Calculated properties

GaN(0001) with OH (θ = 3/4) and H2O (θ = 1/4) coadsorbed on separate top-layer Ga atoms, Si atom (in Cl5Si2; bonded to 2 Cl and Si, and to O of the surface) of the adsorbed product of the step O-H* + Si2Cl6 → O-Si(SiCl3)Cl2* + HCl (SiCl3 = trichlorosilyl), θ = 0.95 nm⁻²
functional: r2SCAN ΔSCF on r2SCAN+rVV10 geometries
remark: not checked against measurements; the slab has an unscreened polarization field; the surface is metastable, as it has a lower form; the product may have lower forms
core-level Si 2p3/2 binding-energy shift (relative to Si bonded to 3 Cl and Si in gaseous Si2Cl6): -2.02 eV
initial-state part of the Si 2p3/2 shift (relative to Si bonded to 3 Cl and Si in gaseous Si2Cl6): -1.06 eV
final-state (screening) part of the Si 2p3/2 shift (relative to Si bonded to 3 Cl and Si in gaseous Si2Cl6): -0.96 eV

HCOOH* → CHOH* + O* on Ru(0001) precovered with 2.0 CH2CHCHCH2/nm², simulation cell of 1.02 nm² in the surface plane
functional: harmonic transition-state theory on rev-vdW-DF2
remark: this method missed its lab check on clean surfaces' barriers
log10 of the forward rate constant in s⁻¹ (200 °C): 4.1
log10 of the forward rate constant in s⁻¹ (300 °C): 5.6
log10 of the forward rate constant in s⁻¹ (400 °C): 6.6

Si2CN4 in Aea2, orthorhombic, Zr atom occupying a Si lattice site, Δμ_Zr = -4.49 eV, Δμ_Si = -2.98 eV, relative to the elemental phases
functional: r2SCAN with HSE06 band edges
remark: the host itself is unstable; the chemical potentials are unsure; not converged with the cell's size; not checked against measurements
formation energy with Fermi level at valence band top (charge 0): 1.53 eV
formation energy with Fermi level at valence band top (charge -1): 6.14 eV
formation energy with Fermi level at valence band top (charge -2): 10.74 eV
formation energy with Fermi level in mid gap: 1.53 eV

amorphous In-Ga-Zn-O (In:Ga:Zn = 3:1:1), O atom (bonded to 3 In and 1 Zn; 2.70 Å from the defect) at an O vacancy (charge 0; the missing O was bonded to 3 In; nearest metals In at 1.7 Å, In at 1.9 Å, In at 2.0 Å, In at 3.6 Å and Zn at 3.7 Å)
functional: LAK on r2SCAN geometries
remark: such values missed their lab check; a learned potential made the glass
quadrupole coupling C_Q of ¹⁷O: 3.75 MHz

Mo in Im-3m, cubic, manganese atoms randomly occupying molybdenum lattice sites, c = 12.0/100 per lattice site, FM starting guess
functional: LDA on PBEsol geometries
remark: from only two cells
density of states at the Fermi level: 0.81 states/(eV atom)

loss of CH3 from adsorbed Al(CH3)2Cl, giving Al(CH3)Cl* and CH3*, on Al-terminated RuAl(100) already carrying 11.2 CO per nm², simulation cell of 1.07 nm² in the surface plane
functional: harmonic transition-state theory on RPBE//rev-vdW-DF2
remark: the layer rearranges into a higher form than its reference, and a lower one may exist; the barrier may be far too high, as the top wasn't joined to the reactant; no saddle, as the path falls straight to the products; may be too fast, as any rise to the separated fragments isn't counted; the reactant is unbound in this method, so this means little
log10 of the forward rate constant in s⁻¹ (200 °C): -55.7
log10 of the forward rate constant in s⁻¹ (300 °C): -44.4
log10 of the forward rate constant in s⁻¹ (400 °C): -36.4

non-crystalline SnO2, one H2O molecule
functional: transition-state theory on r2SCAN on r2SCAN+rVV10 geometries
remark: not checked against measurements; a learned potential made the glass; for the intact gas, which may also react with the glass; may be too low, as a cell with no path isn't counted; uncertain by an order of magnitude or more; a real film may be far more permeable; in some cells the barrier is only a lower bound for its path
log10 of the permeability in mol/(m s Pa) (dilute gas, 200 °C, median from one cell): -46.8
log10 of the permeability in mol/(m s Pa) (dilute gas, 400 °C, median from one cell): -37.8

orthorhombic Hf0.5Zr0.5O2(100) film on an amorphous SiO2 substrate, O atom (bonded to 1 Si at 1.70 Å, 1 Hf at 2.11 Å and 1 Zr at 2.24 Å; 2.4 Å from the defect's centre; 0.4 Å into the orthorhombic Hf0.5Zr0.5O2 from the interface) at an O vacancy with 2 La in place of Zr and Hf beside it (charge 0; 0.8 Å into the orthorhombic Hf0.5Zr0.5O2 from the interface) in a stack
functional: HSE06 ΔSCF
remark: atoms' shifts narrowly missed their lab check; one small model of the interface; the alloy is an ordered stand-in
core-level O 1s binding-energy shift (relative to the mean line inside the orthorhombic Hf0.5Zr0.5O2 without the defect): 1.16 eV

zinc-blende BN, defect pair of H at an interstitial site and H at an interstitial site, charge +1, spin 1/2, about C3v symmetry, nucleus: H with 1 N at 0.98 Å and 1 B at 1.42 Å, part of the defect, 2.73 Å from the atom with the most spin
functional: r2SCAN on HSE06 geometries
remark: this charge is never the stable one
isotropic ¹H hyperfine coupling a: -10.3 MHz
axial ¹H hyperfine coupling b (A∥ = a + 2b): 12.0 MHz
net spin on the atom (in its Voronoi cell): 0.017 electrons

SiO2(101) (α-cristobalite, single SiOH: 4.9 nm⁻²), C atom (in C4H11O2Si; bonded to 3 H and C; one of 2 alike) of the adsorbed product of the step O-Si(OEt)3* → O-SiH(OEt)2* + MeCH=O (earlier: Si(OEt)4 binds at O-H and loses OEt as EtOH), θ = 0.61 nm⁻²
functional: HSE06 ΔSCF on r2SCAN+rVV10 geometries
remark: not checked against measurements; the product may have lower forms
core-level C 1s binding-energy shift (relative to C bonded to 3 H and C in gaseous Si(OEt)4): 0.14 eV

Ti in P63/mmc, interstitial Li
functional: r2SCAN
magnetic moment of Li: 0 μB
relaxation volume: 12.9 Å³
shortest Li-Ti distance: 2.16 Å

bare (10-10) face of beta-Si3N4, surface Si atom (bonded to 3 N; 0.2 Å below the adsorbate-free surface's top heavy atom) beside reacted BCl3 (split into BCl2 (on N) and Cl (on Si)), θ = 0.76 nm⁻²
functional: PBEsol ΔSCF on r2SCAN+rVV10 geometries
remark: its lab check passed, but had no case like this; other products may be lower
core-level Si 2p3/2 binding energy (from the vacuum level of the adsorbate-free surface, calibrated to one measured line): 108.20 eV
core-level Si 2p3/2 binding-energy shift (relative to the substrate's own line): 0.93 eV